1. cubic intermetallic MgScCuZn in #216, (1 1 0) face, 9.0 Å film: v2-sregTM calculated band gap 0.0 eV
2. orthorhombic zinc metavanadate (ZnV2O6) in #38, neutral point defect He_i, 36-atom cell, from the pure elements: DFT-r2SCAN defect formation energy 0.1 eV
3. tetragonal manganese mononitride, point defect Zn_Mn, 1 in 16: DFT-PBEsol substitution energy E_sub 1.3 eV
4. tetragonal intermetallic Ni3AgAl4 in #123, neutral point defect Ni_Ag, 32-atom cell, from the pure elements: BEEF-vdW (remark: doubtful: it includes the strain energy of another functional's geometry) defect formation energy -1.0 eV
5. tetragonal cesium lead fluoride (CsPb2F5) in #139: DFT-PBEsol elastic stiffness c44 -1.79 GPa
6. orthorhombic strontium chromium manganese fluoride (SrCrMn2F8) in #65, (1 0 0) face, 7.0 Å film: DFT-PBEsol (remark: not the ground state) conduction band minimum below the vacuum level 3.3 eV
7. rhombohedral Sb4Te3 in #166, (11-20) face, 8.6 Å film: DFT-HSE06 (remark: doubtful: it includes the strain energy of another functional's geometry) E_surf 0.3 J/m^2
8. cubic intermetallic V3Co in #223, point defect Mn_V, 1 in 24: r²SCAN+rVV10 (remark: doubtful) density of states N(E) averaged over approximately EF ± 0.4 eV 0.905 states/eV per atom, spin polarization near EF 4.16 %, total magnetic moment per cell 2.443 μ_B, maximum local spin moment 2.417 μ_B
9. Ru3RhAl4 in I4/mmm, neutral Rh vacancy, 40-atom cell: MVS density of states N(E) averaged over approximately EF ± 0.4 eV 0.572 states/eV per atom
10. monoclinic InAl7P6As2 in #8, point defect Se_As (site 1 of 2), 1 in 4: DFT-r2SCAN calculated maximum gap around the Fermi energy 1.495 eV, calculated occupied-unoccupied gap 0.000 eV
11. tetragonal yttrium niobate, (0 0 1) face, 5.4 Å film: DFT-r2SCAN ionization potential 7.6 eV
12. Pt2AgSe3 in P-3m1: DFT-PBEsol Voigt–Reuss–Hill shear modulus 23.17 GPa, E_VRH 62.51 GPa, elastic stiffness c11 119.5 GPa, elastic stiffness c12 52.11 GPa, elastic stiffness c13 53.25 GPa, elastic stiffness c33 78.14 GPa
13. Ge2Te3, Al substituting for Ge (4-fold site) in a sheet, 3.57% Al: DFT-HSE06 density of states N(E) averaged over approximately EF ± 0.4 eV 0.342 states/eV per atom
14. monoclinic Ca2ZrSnP2N2 in #10: GAM (remark: doubtful: the cell and its end members may not have kept one structure) mixing energy relative to Ca2ZrSnN4 and Ca2ZrSnP4 in the P2/m structure 244.5 meV atom⁻¹
15. PdPtSn in P-62m, Zn substituting for Sn (next to 6 Pd and 3 Pt), 1 in 9: r²SCAN+SOC (remark: doubtful: it includes the strain energy of another functional's geometry) substitution energy E_sub 0.4 eV
16. tetragonal Ta3Nb4CN6 in #107: rev-vdW-DF2 ΔEf -1.2 eV/atom